DFT results

BiInF4 (bismuth indium fluoride) (C2/c) by DFT-PBEsol => ΔEf -2.11 eV atom⁻¹